* TaS₂, two-dimensional structure, two layers, parallel, S over S: GGA-PBE electron work function 5.1 eV